{"formula": "Ba4AsS2", "sg": "Cmcm", "xc": "r2SCAN+rVV10", "volume [Å³/atom]": 36.4}
{"formula": "BiBr6RbTl", "sg": "P312, No. 149", "xc": "r2SCAN+rVV10", "nearest neighbours (Bi–Br) [Å]": 2.87, "nearest neighbours (Tl–Br) [Å]": 2.97, "nearest neighbours (Rb–Br) [Å]": 3.38}